Calculated properties

Crystal, Space group, Case, Functional, Remark, Result
carbon, #227, "90° Shockley partial dislocation with an O interstitial, Burgers vector 1/6⟨112⟩, line along ⟨110⟩, glide plane (111), core structure: glide set, with the double-period reconstruction, one defect per 10.1 Å of line", DFT (r2SCAN), -, "distance between oxygen and its closest atom in the bulk, charge 0 1.27 Å; Löwdin atomic charge on O in the bulk (q = 0) -0.30 e; relaxation volume in the bulk, charge state 0 10.0 Å^3"
β-Si3N4(0001) functionalized with NH2 at 6.0/nm² and NH at 6.0/nm², -, "band of the symmetric N-H stretch of weakly hydrogen-bonded NH2 bonded to Hf and Si (the lower in wavenumber of 2 such; one mode per cell) at the reacting site before the step N-HfCl(NH2)2* + NH3 → N-Hf(NH2)3* + HCl (earlier: HfCl4 binds at N-H and loses Cl as HCl, then NH3 replaces the grafted group's Cl with NH2, releasing HCl (twice)), simulation cell of 1.5 nm²", r²SCAN+rVV10, such values missed their lab check in r2SCAN+rVV10; rough for a hydrogen-bonded group, anharmonic wavenumber estimated from a Morse potential 3220 cm^-1